Simulation summary

With optB88-vdW//rev-vdW-DF2, we obtain for the reaction CH$_{3}$CH$_{2}$OH* + Cl* → CH$_{3}$CH$_{2}$O* + HCl* on the Rh(111) surface (remark: the same calculation in rev-vdW-DF2 missed its lab check; a lower path, on which other bonds change too, may exist) a transition-state energy relative to the separately adsorbed reactants of 1.68 eV.
With rev-vdW-DF2, we obtain for the reaction hfac* + O* → CF3C(O)CC(CF3)O* + OH* on Ru(0001) (hfac: hexafluoroacetylacetonate) (remark: this method missed its lab check; a much lower path may exist) a transition-state energy relative to the separately adsorbed reactants of 1.93 eV.
Calculations on the reaction CH3CH2OH* + F* → CH3CH2O* + HF* on Mo(110) precovered with 10.7 F per nm² (1.12 nm² cell) with RPBE//rev-vdW-DF2 (remark: the layer rearranges into a higher form than its reference, and a lower one may exist; the layer has a lower arrangement that the search missed) yield a transition-state energy relative to the separately adsorbed reactants of 0.95 eV.
With RPBE//rev-vdW-DF2, we obtain for cyclo[CCH$_{2}$CH$_{2}$CHCH(O)CH$_{2}$CH$_{2}$CH](ads) + O(ads) → cyclo[CCCH$_{2}$CH$_{2}$CH(O)CHCH$_{2}$CH$_{2}$](ads) + OH(ads) on Ir(211) a transition-state energy relative to the separately adsorbed reactants of 1.90 eV.